DFT results

HfWO5 [Pmn21], at 5 GPa / PBE0@PBE / calculated VBM–CBM gap: 3.12 eV